gaseous InMe3(C2H4), name: (ethylene)trimethylindium by r²SCAN-D4//ωB97X-D3(BJ) (remark: not checked against measurements) -> vertical ionization potential 8.33 eV, adiabatic ionization energy 7.45 eV, EA_ad 0.53 eV, anion vertical detachment energy 1.69 eV
hydroxylated anatase TiO2(001) (4.7 terminal OH nm⁻²), reaction O-TiCl3* + H2O → O-TiCl2(OH)* + HCl (co-reactant's ligand exchange; following O-H* + TiCl4 → O-TiCl3* + HCl; the grafted Ti is bonded to one O and one OH of the surface), 1.28 nm² slab cell by RPBE//r²SCAN+rVV10 (remark: not checked against measurements; other bonds change too) -> net reaction energy including product desorption, from separated reactants to separated products -0.05 eV
OH-terminated m-HfO2(-111) (terminal OH: 2.3 nm⁻², bridging OH: 2.3 nm⁻²), S atom (in CH3O3S; bonded to 3 O and C) of reacted MeSO3H (split into CH3O3S (on Hf) and H (on O)), coverage 0.76 × 10¹⁴ cm⁻² by PBEsol ΔSCF on r²SCAN+rVV10 geometries (remark: not checked against measurements; other products may be lower) -> S 2p3/2 CLS (ref.: S bonded to 3 O and C in MeSO3H gas) -1.51 eV
(110) 180° domain wall in tetragonal KNbO3, -2% in-plane biaxial strain, polar axis out of plane by r²SCAN+rVV10 (remark: not checked against measurements) -> calculated band gap Eg (of a single domain, on the supercell's k-mesh) 2.15 eV, calculated band gap Eg (with the walls, on the supercell's k-mesh) 2.14 eV, ΔE_VBM relative to a single domain 0.00 eV, conduction band minimum relative to that of a single domain -0.01 eV
ZB indium phosphide, Au substituting for In (Au_In), defect charge -2, conc. 1E20 cm-3, temp. 300 K, relaxation-time approx., w/o free-carrier scattering by r²SCAN + T-matrix and Boltzmann transport (remark: this method missed its lab check on dopants that give free carriers; the defect's scattering is probably a little low) -> vibrational frequency below which modes carry 50% of the phonon heat flux 1.3 THz, phonon MFP at 50% thermal conductivity accumulation 270 nm
Ru(0001) with 1 ML of H in fcc sites, surface Ru atom (bonded to 2 H and 9 Ru; level with the adsorbate-free surface's top heavy atom) beside intact adsorbed Zr(NMe2)4, coverage 0.99 × 10¹⁴ cm⁻² by RPBE ΔSCF on r²SCAN+rVV10 geometries (remark: its lab check passed, but had no case like this; partly dissociated, with a bond stretched by over 18%; a bond of the surface opens) -> BE(Ru 3d5/2) relative to the Fermi edge with single-line experimental calibration 279.71 eV, Ru 3d5/2 binding energy shift relative to the substrate peak -0.28 eV
AlN (wurtzite), (0001) epitaxial film, biaxial strain of -1%, spatially uniform P reversal passing through hexagonal BN-like layers by DFT (PBEsol) -> half the switched polarization along c 138.8 μC/cm²
gas-phase dissociative ionization e⁻ + Hf(MeCp)2Me → Hf(MeCp)2⁺ + CH3 + 2 e⁻ by PBE0-D3(BJ)//ωB97X-D3(BJ) (remark: not checked against measurements) -> thermodynamic energy threshold E_thr at 0 K 8.29 eV
a 5-layer stack of BN in Ab Bc Cb Bc Ca stacking, sites lettered from the bottom, anions in capitals by HSE06-D3(BJ) on r²SCAN+rVV10 geometries (remark: not checked against measurements) -> potential step ΔV (upper minus lower vacuum) 228.4 mV, out-of-plane 2D polarisation (positive upwards) 2.022 pC/m
single gas-phase pair of neutral Pd and Hg atoms, lowest electronic state found, relative to the separated-atom limit by scalar-relativistic MP2 (remark: not checked against measurements) -> E_int at R = 1.5 Å 34.69 eV, E_int at R = 1.6 Å 22.07 eV, E_int at R = 1.8 Å 8.123 eV, E_int at R = 2 Å 2.253 eV, E_int at R = 2.2 Å -0.006 eV, E_int at R = 2.4 Å -0.714 eV
vacuum-separated ZrO2 (111) slab containing 5 cation planes and constructed from the non-centrosymmetric orthorhombic structure (space group Pca2_1), polar axis: c, adsorbed H2O: 5 per face, cell area: 46 Å² by one-shot HSE06 on r²SCAN+rVV10 orbitals and geometries (remark: not checked against measurements; some molecules are loosely bound and turn easily; sensitive to the arrangement of H; the k-mesh can miss a band edge) -> electron affinity of the P+ face measured from the bulk EC 0.57 eV, electron affinity from the bulk CBM at the negative polar surface 2.63 eV
α-germanium, P on a lattice site (P_Ge), defect charge +1, conc. 1E20 cm-3, temp. 300 K, relaxation-time approx., w/o free-carrier scattering by PBEsol (partly with r²SCAN force constants) + T-matrix and Boltzmann transport (remark: the same calculation in r2SCAN missed its lab check on dopants that give free carriers; the host's gap nearly or wholly closes in this functional) -> vibrational frequency below which modes carry 50% of the phonon heat flux 1.2 THz, phonon MFP at 50% thermal conductivity accumulation 550 nm
gaseous GaCpMe, name: (cyclopentadienyl)(methyl)gallium by PBE0-D3(BJ)//ωB97X-D3(BJ) (remark: not checked against measurements) -> vertical ionization potential 6.83 eV, adiabatic ionization energy 5.36 eV, vertical first electron affinity 0.72 eV, adiabatic EA with rearrangement of the anion 1.55 eV, vertical detachment energy (VDE) of the structurally rearranged anion 2.22 eV
Si–N bond-breaking reaction of water, assisted by H3PO4, with the Si(OH)-NH corner unit of a silicon nitride model cage (Si4(NH)6, remaining corners bearing H) in aqueous medium, 3 added explicit waters, c(etchant) = 1 mol/L, along the associative path by ωB97M-V/SMD//B3LYP-D4 (remark: this method missed its lab check; the vibrations don't confirm a saddle) -> relative electronic energy of the Si–O bond-breaking transition state TS5 (separated reactants as zero) -79.1 kJ/mol
gas-phase ion-pair formation e⁻ + IrMeCl2 → IrMeCl⁺ + Cl⁻ + e⁻ by r²SCAN-D4//ωB97X-D3(BJ) (remark: not checked against measurements) -> thermodynamic energy threshold E_thr at 0 K 8.76 eV
β-silicon nitride, Zr substituting for Si (Zr_Si), neutral charge state, defect density 1×10²⁰ cm⁻³ by r²SCAN + T-matrix and Boltzmann transport (remark: this method missed its lab check; this method makes the pure crystal's conductivity far too high) -> average inverse phonon lifetime due to defects at 2 THz 3.6 ns⁻¹, average inverse phonon lifetime due to defects at 3 THz 84 ns⁻¹, average inverse phonon lifetime due to defects at 4 THz 350 ns⁻¹, average inverse phonon lifetime due to defects at 6 THz 150 ns⁻¹, average inverse phonon lifetime due to defects at 8 THz 160 ns⁻¹, average inverse phonon lifetime due to defects at 12 THz 130 ns⁻¹